Computed values

formula	space group	system	method	result
tetragonal Zr-Rh-Cu compound Zr5Rh4Cu	P4/mmm	(110) facet, thickness t = 4.6 Å	r2SCAN	density of states within about 0.2 eV of the Fermi level 0.801 states/eV per atom
tetragonal strontium vanadium cobalt phosphide (SrVCoP2)	I-4m2	(100) facet, thickness t = 7.6 Å	r2SCAN	density of states within about 0.2 eV of the Fermi level 0.535 states/eV per atom; spin polarisation near the Fermi level 2.32 %; largest spin moment on one atom 1.600 μB
hexagonal V4N2PAs	P-6m2	-	vdW-DF3-opt1	density of states within about 0.2 eV of the Fermi level 0.690 states/eV per atom
tetragonal Mn-Fe-Pd-Ni compound MnFe2PdNi2	P4/mmm	-	HSE06	density of states within about 0.2 eV of the Fermi level 0.276 states/eV per atom; spin polarisation near the Fermi level -25.45 %; largest spin moment on one atom 3.970 μB
Ir2CoGe4	-	(110) film, about 10 Å thick (on the ordered crystal's own axes), with Al for the outermost Ge	optB88-vdW	density of states within about 0.2 eV of the Fermi level 0.604 states/eV per atom
TaMn5Al4	P4/mmm	(110) surface, 8.4 Å film	HSE06	density of states within about 0.2 eV of the Fermi level 0.368 states/eV per atom; spin polarisation near the Fermi level -30.15 %; largest spin moment on one atom 3.800 μB
monoclinic Au-Cu-In compound Au3CuIn	P2_1/c	(001) facet, thickness t = 4.2 Å	PBEsol	density of states within about 0.2 eV of the Fermi level 0.314 states/eV per atom
orthorhombic Rh-Ga compound Rh3Ga	Pmmn	-	rev-vdW-DF2	density of states within about 0.2 eV of the Fermi level 0.917 states/eV per atom